According to DFT-HSE06, CuZn2AlSe4 in I-42m, no. 121 has a ΔE_f of -0.84 eV/atom.
At the DFT-r2SCAN level, Be2TeSe in I-42d, no. 122 (remark: without LO-TO splitting) shows a highest Γ-point phonon frequency of 569 cm^-1.
According to Boltzmann equation in PET-MAD, on a structure that the potential relaxed and DFT didn't, Sr3GeO in Pnma (temperature: 300) has a MLIP-BTE ⟨κ_lat⟩ at 300 K of 2.34 W/m-K, a lattice thermal conductivity along the most conductive direction at 300 K from the Boltzmann transport equation with a machine-learned potential of 2.49 W/m-K, a min. principal κ_L (300 K, BTE, MLIP) of 2.20 W/m-K, a ratio of largest to smallest principal lattice thermal conductivity at 300 K from the phonon Boltzmann equation with a machine-learnt potential of 1.13, a Tr(κ_L)/3 of the isotope-pure crystal at 300 K from the phonon Boltzmann equation with an ML interatomic potential of 2.36 W/m-K and an average phonon linewidth as a percentage of frequency at 300 K from a BTE calculation with a machine learning potential (MLP) of 2.29 %.
At the DFT-r2SCAN level, Fe5Ag4 in I4/mmm, no. 139 shows a magnetic moment of 1.63 μB/atom.
At the r²SCAN with the coupling to phonons level, Tb2SeS in I41/amd, no. 141 shows a r2SCAN Sommerfeld coefficient of 7.74 mJ/(mol K²).
According to r²SCAN with independent particles and HSE06's gap, where absorption reaches 1 per μm, Mg2CdO3 in P-3m1, no. 164 (gap: HSE06, wavelength: 589, thickness: 500) (remark: by direct transitions alone, 0.35 eV above the indirect gap) has a threshold energy hν for an absorption coefficient of 1 per micron of 4.15 eV.
According to DFT-r2SCAN, the (10-12) surface of Sc2AsSe in P63/mmc has a workfunction of 2.92 eV.
At the a fit to the RPA's screening (on r²SCAN's bands) level, Ca2TeSe in R3m, no. 160 shows an inverse screening length of 1.10 Å⁻¹.